According to r²SCAN ΔSCF on r²SCAN+rVV10 geometries, a surface Hf atom (bonded to 6 O, and to N of the adsorbate; 1.8 Å below the adsorbate-free surface's top heavy atom) beside intact adsorbed benzotriazole on HfO₂(1̄11) (monoclinic, hydroxylated, 2.3 terminal OH nm⁻² + 2.3 bridging OH nm⁻²) (coverage 0.76 × 10¹⁴ cm⁻²) (remark: its lab check passed, but had no case like this; its calibration, in a metal, may not carry over; less sure for a transition metal in a compound) has a Hf 4f7/2 core-electron binding energy (CEBE) from the adsorbate-free substrate's vacuum level on a scale anchored to one measured line of 21.43 eV.